DFT (r2SCAN) predicts that an additional atom of aluminum in MoSi₂ (molybdenum disilicide) (space group I4/mmm, tetragonal) (on a Si site, having kicked out the Si atom) has an atomic magnetic moment of aluminum of 0 μB, a V_rel of 20.9 Å^3, a closest Al-Si contact of 2.50 angstrom and a closest Al-Mo contact of 2.58 angstrom.